Computed values

zinc-blende AlAs, (110) slab, t_film = 22.3 Å
functional: LAK
remark: doubtful: it includes the strain energy of another functional's geometry
E_surf: 0.89 J m⁻²